Calculated properties

Q: What does PBEsol give for a neutral Hf vacancy in ScHf2C3 (P-3m1) (24-atom cell)?
A: The average outward breathing displacement of the defect's nearest neighbours is 0.097 Å and the maximum atomic displacement in the host lattice is 0.104 Å.

Q: What does PBEsol give for the point defect Ti_Hf⁰ in orthorhombic TiHfN (Cmmm, No. 65) (24-atom cell)?
A: The average outward breathing displacement of the defect's nearest neighbours is -0.058 Å and the maximum atomic displacement in the host lattice is 0.075 Å.

Task: estimate the PBE+D3(BJ) result for a neutral Cl vacancy in ScCl3 (R-3) (under +1.5% of biaxial strain in the (0001) plane, 32-atom cell).
Answer: average outward breathing displacement of the defect's nearest neighbours 0.422 Å and maximum atomic displacement in the host lattice 0.444 Å

Q: What does PBE give for a neutral O vacancy (6-fold site) in Sr2TiNbO6 (I4/m) (30-atom cell)?
A: The average outward breathing displacement of the defect's nearest neighbours is 0.043 Å and the maximum atomic displacement in the host lattice is 0.061 Å.